compound & system & functional & remark & result \\
\hline
gaseous BCl2(NHMe) & name: dichloro(methylamino)borane & CCSD(T)//ωB97X-D3(BJ) & not checked against measurements; the ion is at best metastable; a dipole-bound anion wouldn't show in this basis & adiabatic electron affinity -0.65 eV \\
gaseous SiH2(C2H4) & name: (ethylene)dihydridosilicon & B2GP-PLYP-D3(BJ)//ωB97X-D3(BJ) & not checked against measurements; the ion is at best metastable & adiabatic electron affinity (the anion is rearranged) -0.54 eV; anion vertical detachment energy (the anion is rearranged) 1.27 eV \\
gaseous Ru(PhEt)(dmbd) & name: (2,3-dimethylbutadiene)(ethylbenzene)ruthenium & ωB97M-V//ωB97X-D3(BJ) & not checked against measurements; the ion is at best metastable & adiabatic electron affinity -0.65 eV; anion vertical detachment energy 0.21 eV \\
gaseous GaMe2(iBu) & name: isobutyldimethylgallium & r2SCAN-D4//ωB97X-D3(BJ) & not checked against measurements; the ion is at best metastable & adiabatic electron affinity 0.02 eV; anion vertical detachment energy 0.77 eV \\
gaseous (CH3)2NNH & - & ωB97M-V//ωB97X-D3(BJ) & not checked against measurements; the ion is at best metastable & adiabatic electron affinity -0.06 eV \\
gaseous GaBr2(OMe2) & name: dibromo(dimethyl ether)gallium & ωB97M-V//ωB97X-D3(BJ) & not checked against measurements & adiabatic electron affinity (the anion is in loosely held pieces) 2.70 eV \\
gaseous AsH2(SiH3) & name: (silyl)arsine & r2SCAN-D4//ωB97X-D3(BJ) & not checked against measurements; the ion is at best metastable & adiabatic electron affinity -0.25 eV; anion vertical detachment energy 0.87 eV \\
gaseous CF3CF2CF2CF2CF2CF2 & - & ωB97M-V//ωB97X-D3(BJ) & not checked against measurements & adiabatic electron affinity 2.18 eV \\
gaseous Ni(OAc) & name: (acetato)nickel & r2SCAN-D4//ωB97X-D3(BJ) & not checked against measurements; a ground state's spin is unsure & adiabatic electron affinity 0.93 eV; anion vertical detachment energy 1.52 eV \\
gaseous TiF3(NHMe2) & name: (dimethylamine)trifluorotitanium & ωB97M-V//ωB97X-D3(BJ) & not checked against measurements; a ground state's spin is unsure; spin-contaminated & adiabatic electron affinity 0.06 eV \\
gaseous Ru(MeCp) & name: (methylcyclopentadienyl)ruthenium & ωB97M-V//ωB97X-D3(BJ) & not checked against measurements; a ground state's spin is unsure & adiabatic electron affinity 0.36 eV; anion vertical detachment energy 0.33 eV \\
gaseous ZnEt(OH) & name: ethyl(hydroxo)zinc & B2GP-PLYP-D3(BJ)//ωB97X-D3(BJ) & not checked against measurements; the ion is at best metastable & adiabatic electron affinity -0.22 eV; anion vertical detachment energy 0.35 eV \\
gaseous TaCl3(NC4H8) & name: trichloro(pyrrolidino)tantalum & ωB97M-V//ωB97X-D3(BJ) & not checked against measurements; a ground state's spin is unsure & adiabatic electron affinity 1.11 eV \\
gaseous B(SMe)3 & name: tris(methanethiolato)borane & r2SCAN-D4//ωB97X-D3(BJ) & not checked against measurements; the ion is at best metastable & adiabatic electron affinity -0.17 eV; anion vertical detachment energy 0.94 eV \\
gaseous IrCp(C4H6) & name: (butadiene)(cyclopentadienyl)iridium & PBE0-D3(BJ)//ωB97X-D3(BJ) & not checked against measurements; the ion is at best metastable & adiabatic electron affinity (the anion is rearranged) -0.73 eV; anion vertical detachment energy (the anion is rearranged) 1.34 eV \\
gaseous Fe(CO)3 & name: tricarbonyliron & B2GP-PLYP-D3(BJ)//ωB97X-D3(BJ) & not checked against measurements; spin-contaminated; a ground state's spin is unsure & adiabatic electron affinity 1.48 eV \\